a bilayer of GaSe-type GaInS2 (S-In-Ga-S from the bottom) on HfSe2 in AbC CbbC stacking (registry given bottom first, anions in caps, strained to a shared lattice constant a) was studied in r2SCAN+rVV10 (remark: not checked against measurements), where its energy relative to AbC AccA stacking equals 73.96 meV per unit cell, its interlayer spacing between the facing atomic planes equals 3.719 Å and its electrostatic potential step (vacuum above minus below) equals 433.3 mV.
a bilayer of GaSe-type Ga2SSe (Se-Ga-Ga-S from the bottom) on ZrS2 with its upper layer shifted 5/12 of the cell's long diagonal from AbC CbbC stacking (sites lettered from the bottom, anions in capitals, strained to a common lattice, AbC AccA is at 1/3) was studied in r2SCAN+rVV10 (remark: not checked against measurements), where its energy relative to AbC AccA stacking equals 9.12 meV per unit cell, its interlayer spacing between the facing atomic planes equals 3.206 Å and its electrostatic potential step (vacuum above minus below) equals -137.7 mV.
Within r2SCAN+rVV10, an antiparallel bilayer of GaSe-type AlSe on HfSe2 with its upper layer shifted 1/6 of the cell's long diagonal from AbC CbbC stacking (sites lettered from the bottom, anions in capitals, strained to a common lattice, AbC AccA is at 1/3) (remark: not checked against measurements) is found to have an energy relative to AbC AccA stacking of 43.53 meV per unit cell, an interlayer spacing between the facing atomic planes of 3.578 Å and an electrostatic potential step (vacuum above minus below) of 103.5 mV.
a bilayer of GaSe-type GaInSe2 (Se-Ga-In-Se from the bottom) on ZrSe2 midway between AbC AccA and AbC BaaB stacking (registry given bottom first, anions in caps, strained to a shared lattice constant a) was studied in rev-vdW-DF2 (remark: not checked against measurements; sensitive to the choice of valence shells), where its energy relative to AbC AccA stacking equals 21.84 meV per unit cell and its interlayer spacing between the facing atomic planes equals 3.220 Å.
Within HSE06-D3(BJ) on r2SCAN+rVV10 geometries, a bilayer of GaSe-type GaInS2 (S-In-Ga-S from the bottom) on SnSe2 in AbC CbbC stacking (registry given bottom first, anions in caps, strained to a shared lattice constant a) (remark: not checked against measurements; sensitive to the layer spacing, which this method didn't relax) is found to have an energy relative to AbC AccA stacking of 110.28 meV per unit cell.
Within r2SCAN+rVV10, a bilayer of GaSe-type GaInS2 (S-In-Ga-S from the bottom) on ZrS2 midway between AbC AccA and AbC BaaB stacking (registry given bottom first, anions in caps, strained to a shared lattice constant a) (remark: not checked against measurements) is found to have an energy relative to AbC AccA stacking of 18.94 meV per unit cell, an interlayer spacing between the facing atomic planes of 3.171 Å and an electrostatic potential step (vacuum above minus below) of 428.4 mV.